Simulation summary

Formula  Space group  System  Theory  Result
Mg4PdAu2  R-3m  (0001) surface, 14.6 Å film  SOGGA  electron work function 3.45 eV
tetragonal Zn2CuMgSe4  I-42m, tetragonal  (100) face, slab thickness = 11.2 Å  r²SCAN  IP 5.27 eV
monoclinic Al4In4As3Sb5  Cm, monoclinic  neutral arsenic on the aluminum site (next to 1 As and 3 Sb), 32-atom simulation cell  DD-PBE0  calculated maximum bandgap in the neighbourhood of the Fermi energy 0.318 eV; calculated energy gap between occupied and unoccupied states 0.318 eV
cubic Cu3SbS4  P-43m, cubic  platinum atom occupying a copper lattice site, 1-in-12 replacement  PBEsol  ΔE_sub 1.08 eV